First-principles data

polar o-ZrO₂ (Pca2_1) with a cation sublattice that is 12.5% Nb and 3.12% vacant, the vacancies compensating the Nb, fully relaxed, single Zr₂₇Nb₄O₆₄ SQS by PBEsol (remark: not checked against measurements) → ε_∞ (mean) 5.66
HfO₂:Nb,N (P21/c monoclinic) with 12.5% cation-site Nb and 6.25% anion-site N, fully relaxed, single Hf₂₈Nb₄O₆₀N₄ SQS by r²SCAN (remark: not checked against measurements) → ε_∞ (mean) 5.00
Pca2_1 ZrO₂:(Gd,Sc) with 6.25% Gd and 6.25% Sc on the cation sublattice and 3.12% charge-compensating V_O on the O sublattice, fully relaxed, single Zr₂₈Gd₂Sc₂O₆₂ SQS by HSE06 (remark: not checked against measurements; a more distorted form of the stress-free polar phase is lower) → ε_∞ (mean) 4.56
P42/nmc-phase ZrO₂ whose cation sites are 12.5% Sb and whose O sites are 3.12% vacant, the vacancies compensating the dopant, fully relaxed, single Zr₂₈Sb₄O₆₂ SQS by r²SCAN (remark: not checked against measurements; the tetragonal cell is distorted, and is tetragonal only on average) → ε_∞ (mean) 5.23
Al/Ta co-doped tetragonal Hf₀.₅Zr₀.₅O₂ (P42/nmc) with 6.25% Al and 6.25% Ta on the cation sites, fully relaxed, single Hf₁₄Zr₁₄Al₂Ta₂O₆₄ SQS by r²SCAN (remark: not checked against measurements; the tetragonal cell is distorted, and is tetragonal only on average) → ε_∞ (mean) 4.75
polar o-HfO₂ co-doped on the cation sublattice with In (6.25%) and Nb (6.25%), fully relaxed, single Hf₂₈In₂Nb₂O₆₄ SQS by PBEsol (remark: not checked against measurements) → ε_∞ (mean) 5.27
HfO₂:Tm (Pca2₁, 12.5% cation-site substitution, 3.12% of O sites vacant for charge balance), fully relaxed, single Hf₂₈Tm₄O₆₂ SQS by r²SCAN (remark: not checked against measurements) → ε_∞ (mean) 4.57
Ce-doped o-HfO₂ (Pca2₁) at 12.5% of the cation sites, with the dopants layered in successive adjacent cation planes perpendicular to a, Hf₂₈Ce₄O₆₄ supercell, cell shape and volume relaxed to zero stress by r²SCAN (remark: not checked against measurements) → ε_∞ (mean) 5.01
monoclinic (P21/c) Hf0.5Zr0.5O2 with La on 6.25% of the cation sites and F on 3.12% of the anion sites, stress-free, one quasi-random Hf15Zr15La2O62F2 cell by r2SCAN+rVV10 (remark: not checked against measurements) → ε_∞ (mean) 4.65
ZrO₂:K (Pca2₁, 6.25% cation-site substitution, 4.69% of O sites vacant for charge balance), fully relaxed, single Zr₃₀K₂O₆₁ SQS by LDA (remark: not checked against measurements; a more distorted form of the stress-free polar phase is lower) → ε_∞ (mean) 5.30
ZrO₂:(Gd,F) in the polar Pca2₁ phase, 3.12% cation-site Gd and 1.56% anion-site F, fully relaxed, single Zr₃₁GdO₆₃F SQS by PBEsol (remark: not checked against measurements) → ε_∞ (mean) 5.45
monoclinic (P21/c) Hf0.5Zr0.5O2 with La on 6.25% of the cation sites, Sc on 6.25% of the cation sites and compensating vacancies on 3.12% of the O sites, stress-free, one quasi-random Hf14Zr14La2Sc2O62 cell by r2SCAN+rVV10 (remark: not checked against measurements) → ε_∞ (mean) 4.67
In/Ta co-doped tetragonal Hf₀.₅Zr₀.₅O₂ (P42/nmc) with 6.25% In and 6.25% Ta on the cation sites, fully relaxed, single Hf₁₄Zr₁₄In₂Ta₂O₆₄ SQS by r²SCAN (remark: not checked against measurements) → ε_∞ (mean) 4.91
t-phase ZrO₂ (space group P42/nmc) with 6.25 cation% C, fully relaxed, single Zr₃₀C₂O₆₄ SQS by HSE06 (remark: not checked against measurements; the tetragonal cell is distorted, and is tetragonal only on average) → ε_∞ (mean) 4.55
Y/Nb co-doped tetragonal ZrO₂ (P42/nmc) with 12.5% Y and 12.5% Nb on the cation sites, fully relaxed, single Zr₂₄Y₄Nb₄O₆₄ SQS by r2SCAN+rVV10 (remark: not checked against measurements) → ε_∞ (mean) 5.07
tetragonal (P42/nmc) Hf0.5Zr0.5O2 with Gd on 6.25% of the cation sites and Ta on 6.25% of the cation sites, stress-free, one quasi-random Hf14Zr14Gd2Ta2O64 cell by PBEsol (remark: not checked against measurements) → ε_∞ (mean) 5.38